formula & symmetry & system & method & result \\
\hline
ZnCdCuO$_3$ & No. 164 & - & vdW-DF2 & computed band gap 0.0 eV \\
PtVGe & No. 11 & under biaxial strain of +1.5% in the (100) plane & PBEsol & volume 14 Å³ per atom \\
BiAlSe & No. 11 & under uniaxial strain of -1.2% in the [010] direction & HSE06+D3(BJ) & computed smallest direct gap 1.042 eV; energy relative to the unstrained cell 0.889 meV/atom; uniaxial stress, positive in tension -0.872 GPa \\
Lu$_4$Sr$_3$O$_9$ & No. 155 & - & PBEsol & elastic constant C13 62.42 GPa; elastic constant C33 237.3 GPa; elastic constant C44 42.71 GPa; Poisson's ratio (Hill average) 0.305; longitudinal speed of sound in a polycrystal 5.113 km/s; transverse speed of sound in a polycrystal 2.710 km/s \\
rock-salt WN & - & - & PBEsol & computed band gap 0.0 eV \\
AuAgBaS$_2$ & No. 67 & - & r2SCAN & volume 23 Å³ per atom \\
Tl$_3$CuSb$_2$Te$_2$ & No. 115 & - & PET-OMAD-S (machine-learned potential) & bulk modulus 41 GPa \\
CoZnTi$_4$N$_2$ & No. 38 & - & RPA@r2SCAN & formation energy -1.0 eV per atom \\